{"formula": "GaCaP", "sg": "P4/nmm, tetragonal", "xc": "r2SCAN+rVV10", "density of states within about 0.2 eV of the Fermi level [states/eV per atom]": 0.204}
{"formula": "SnHgAg2S3Se", "sg": "Cm, monoclinic", "xc": "BEEF-vdW", "bulk modulus [GPa]": 41}
{"formula": "2H-SiC", "sg": "P63mc", "case": "+6.75% shear strain between [11-20] and [1-100]", "xc": "DFT-r2SCAN", "mean distance to the nearest neighbour [Å]": 1.862, "shortest distance from Si to its first shell of neighbours [Å]": 1.862, "longest distance from Si to its first shell of neighbours [Å]": 1.908}
{"formula": "Cd2Tl3Cl7", "sg": "I4/mmm, tetragonal", "xc": "DFT-HSE06", "lowest optical phonon at the zone centre (negative if imaginary) [cm⁻¹]": -26.43}
{"formula": "ZnMg3Na2K2P4", "sg": "Fmm2, orthorhombic", "xc": "PET-MAD-S 1.6 (machine-learned potential)", "bulk modulus [GPa]": 32}
{"formula": "MgBaOPo", "sg": "P63mc, hexagonal", "case": "(0001) in-plane biaxial strain of +3%", "xc": "PET-MAD-S 1.6 (machine-learned potential)", "volume [Å³ per atom]": 29.2}
{"formula": "Ga3Y2N5", "sg": "Imm2, orthorhombic", "xc": "DFT-PBEsol", "electron effective mass [electron masses]": 0.91}
{"formula": "Zn3MgSSe3", "sg": "Pmm2, orthorhombic", "xc": "DFT-r2SCAN", "formation energy [eV per atom]": -1.02}
{"formula": "Al4PAsSb2", "sg": "R3m, rhombohedral", "case": "strained +3.6% in shear between [1-100] and [11-20]", "xc": "DFT-r2SCAN", "calculated band gap [eV]": 0.63}
{"formula": "Zn2MnBa2As2O2", "sg": "I4/mmm, tetragonal", "case": "(001) in-plane biaxial strain of -1%", "xc": "DFT-r2SCAN", "density of states within about 0.2 eV of the Fermi level [states/eV per atom]": 0.056, "spin polarisation near the Fermi level [%]": 35.42, "largest spin moment on one atom [μB]": 4.147, "energy relative to the unstrained cell [meV/atom]": 2.059, "mean in-plane stress, positive in tension [GPa]": -1.734}
{"formula": "rhombohedral TiBaO3", "xc": "DFT-r2SCAN", "lattice constant a [Å]": 5.678, "lattice constant c [Å]": 6.981, "density [g/cm³]": 5.960, "mean distance to the nearest neighbour [Å]": 2.067, "shortest distance from Ti to its first shell of neighbours [Å]": 1.889, "experimental value": "a = 5.656, c = 6.951 Å (rhombohedral, hexagonal axes); TiBaO3 (tetragonal, P4mm): density = 6.08 g/cm³ (293 K)"}
{"formula": "TiMn2CdO6", "sg": "R3, rhombohedral", "case": "cell parameters taken from CdMn2SnO6", "xc": "PBEsol+DMFT", "largest lasting moment of a d shell in the paramagnet [μB]": 4.816, "largest instantaneous moment of a d shell [μB]": 4.834}
{"formula": "AlIn2Sc2N5", "sg": "R3m, rhombohedral", "xc": "DFT-r2SCAN", "lowest optical phonon at the zone centre (negative if imaginary) [cm⁻¹]": 85.96}
{"formula": "Li2H6PtO6", "sg": "P-3", "xc": "DSH", "calculated band gap [eV]": 6.71}
{"formula": "Ca2NF", "sg": "Fd-3m, cubic", "xc": "DFT-HSE06", "remark": "doubtful", "hole mass (harmonic mean over directions) [m_e]": 2.711}
{"formula": "SnPtPd2", "sg": "P4/mmm, tetragonal", "case": "(001) in-plane biaxial strain of -4.5%", "xc": "MS-B86bl", "volume [Å³ per atom]": 15.2}
{"formula": "TiNbZrN3", "sg": "P-3m1, trigonal", "xc": "DFT-PBEsol", "elastic constant C33 [GPa]": 604.0, "elastic constant C44 [GPa]": 128.3, "Poisson's ratio (Hill average)": 0.263, "longitudinal speed of sound in a polycrystal [km/s]": 8.451, "transverse speed of sound in a polycrystal [km/s]": 4.790, "elastic Debye temperature [K]": 724.3}
{"formula": "Fe3Ni", "sg": "Pmmm, orthorhombic", "xc": "MACE-MPA-0 (machine-learned potential)", "remark": "doubtful: it relaxed to a cell whose proportions differ from the given one's by over 8%", "lowest optical phonon at the zone centre (negative if imaginary) [cm⁻¹]": 109.4}
{"formula": "ZnSiAsP", "sg": "I212121, orthorhombic", "xc": "DFT-r2SCAN", "lattice constant a [Å]": 5.468, "lattice constant b [Å]": 5.506, "lattice constant c [Å]": 10.70, "density [g/cm³]": 4.109, "mean distance to the nearest neighbour [Å]": 2.318}
{"formula": "La2Mg3Ba", "sg": "P4/mmm, tetragonal", "case": "uniaxial strain ∥ [110]: -3%", "xc": "DFT-r2SCAN", "volume [Å³ per atom]": 34.1}
{"formula": "MoZrS3Te", "sg": "P3m1, trigonal", "case": "at p = 4 GPa", "xc": "HSEsol", "calculated band gap [eV]": 0.00}
{"formula": "Mg5SrP4", "sg": "P-3m1, trigonal", "xc": "DFT-PBEsol", "lowest optical phonon at the zone centre (negative if imaginary) [cm⁻¹]": 87.97, "mean electronic relative permittivity": 8.666, "long-wavelength refractive index (mean over directions)": 2.944}
{"formula": "GaIr2Sc", "sg": "Fm-3m, cubic", "case": "(110) in-plane biaxial strain of +2%", "xc": "DFT-HSE06", "density of states within about 0.2 eV of the Fermi level [states/eV per atom]": 0.074, "energy relative to the unstrained cell [meV/atom]": 14.42, "mean in-plane stress, positive in tension [GPa]": 7.476}
{"formula": "Zn5S2SeTe2", "sg": "R3m, rhombohedral", "case": "uniaxial strain ∥ [1-100]: +0.5%", "xc": "GW (G0W0@PBEsol)", "calculated smallest direct gap [eV]": 1.182}